Calculated properties

Sn substituting for Ga in CaRh2GaSi (space group I4mm) (1 in 5) was studied in AM05, where its DOS within ~0.4 eV of EF equals 0.391 states/eV per atom.
A Ni(Cu) center in Sc4PtCu2Al (space group R-3m) (substituted fraction x = 1/8) was studied in MS-PBEl, where its DOS within ~0.4 eV of EF equals 0.608 states/eV per atom.